DFT results

Task: estimate the DFT (r2SCAN) result for P-site Ga in the core of the 90° P-core Shockley partial in In1 P1 (F-43m) (Burgers vector 1/6⟨112⟩, line along ⟨110⟩, glide plane (111), core structure: glide set, with the double-period reconstruction, one defect per 16.7 Å of line).
Answer: d_NN(Ga), bulk, q = 0 2.62 Å, net charge on the gallium atom from Löwdin population analysis, for the bulk defect with total charge 0 -0.33 e, Hirshfeld magnetic moment of Ga in the bulk in charge state 0 0.50 μB and relaxation volume in the bulk, charge state 0 8.8 Å³